Computed values

- Pd2Ni3 [C2/m], (001) slab, slab thickness = 10.9 Å: DFT (LDA) electron work function 4.97 eV
- Hf6FeGa2 [P-62m], neutral Fe-on-Hf antisite defect (Fe_Hf) (13-fold site), cell size N_atoms = 27: AM05 density of states N(E) averaged over approximately EF ± 0.4 eV 0.974 states/eV per atom, spin polarisation of the electronic states near the Fermi level -3.56 %, total magnetic moment per cell 1.727 Bohr magnetons, highest spin moment of any atom 2.345 Bohr magnetons
- Ti2CN [P4/mmm], (110) surface, 8.5 Å film: DFT (LDA) density of states N(E) averaged over approximately EF ± 0.2 eV 0.265 states/eV per atom
- β-MgPd3 [Pm-3m], neutral Pd vacancy, 32-atom cell, Pd-rich: PET-OMat-S (machine-learned potential) defect formation energy 1.27 eV